Simulation summary

A Va_O center in cubic indium sesquioxide (charge +1, spin 1/2, about C1 symmetry, nucleus: In with 5 O at 2.07 to 2.20 Å, 3.56 Å from the atom with the most spin) was studied in r²SCAN on HSE06 geometries (remark: probably depends on the cell's size), where its quadrupolar coupling constant CQ of ¹¹⁵In equals -101 MHz and its site spin magnetisation (Voronoi-cell integration) equals 0.050 electrons. Within HSE06, the Va_In–Sn_In pair in IGZO in P2/m (Ga and Zn ordered in rows, charge -1, spin 1/2, on the In site with 6 O at a mean 2.19 Å and the In site with 6 O at a mean 2.19 Å, about C1 symmetry, nucleus: In with 6 O at 2.14 to 2.22 Å, 5.07 Å from the atom with the most spin) (remark: the sign means little, as η is near 1) is found to have a quadrupolar coupling constant CQ of ¹¹⁵In of 157 MHz and a ηQ of 0.93.